Simulation summary

HSE06 gives Mo on the Zn site in wurtzite ZnO (space group P63mc, no. 186) (charge +3, spin 1/2, about Cs symmetry, nucleus: Mo with 5 O at 1.79 to 2.16 Å, part of the defect and with the most spin) a net spin on the atom (in its Voronoi cell) of 0.793 electrons, a net s spin on the atom (in its PAW sphere) of 0.003 electrons, a net p spin on the atom (in its PAW sphere) of -0.002 electrons, a net d spin on the atom (in its PAW sphere) of 0.740 electrons and a net f spin on the atom (in its PAW sphere) of 0.001 electrons.

PBEsol on HSE06 geometries gives an O vacancy with 2 N in place of 2 O beside it (charge +2; 1.1 Å into the amorphous InGaZnO4 from the interface; nearest its centre are In at 1.8 Å, N at 2.4 Å and N at 2.4 Å) in a stack of a-SiO2 on a-InGaZnO4 (remark: atoms' shifts narrowly missed their lab check; one small model of the interface; includes a wider rearrangement of the stack; an unsure alignment) an initial-state O 1s binding-energy shift caused by the defect (one atom 5.1 Å from the defect's centre) of -0.04 eV.

PBEsol ΔSCF on r²SCAN geometries gives a defect pair of substitutional B and substitutional Ga in diamond cubic Si (space group Fd-3m, no. 227) (charge 0, atom: Si with 3 Si at 2.34 to 2.37 Å and 1 Ga at 2.41 Å, 2.4 Å from the defect) (remark: such values missed their lab check; the ground state's spin is unsure; HSE06 may give another structure; one k-point can split like atoms by about 0.3 eV; the frozen core may make Si's shifts 10 to 20% too large; less sure, as charge may have moved towards the hole) a core-level Si 2p binding-energy shift (relative to the perfect crystal) of -0.49 eV.

harmonic transition-state theory on optB88-vdW//rev-vdW-DF2 predicts that the surface reaction SiH3CH3_ad → SiH2CH3_ad + H_ad on Si-terminated TaSi2(10-12) in the presence of 15.7 coadsorbed F per nm² (1.53 nm² cell) (remark: the same calculation in rev-vdW-DF2 missed its lab check on clean surfaces' barriers; the surface itself rearranges; the layer rearranges into a lower form than its reference; the layer has a lower arrangement that the search missed; counts from the reactant's rearranged layer; the search may have missed a lower arrangement of the layer; may include a further rebuilding of the surface) has a log10 of the forward rate constant in s⁻¹ (200 °C) of 6.7, a log10 of the forward rate constant in s⁻¹ (300 °C) of 7.8 and a log10 of the forward rate constant in s⁻¹ (400 °C) of 8.5.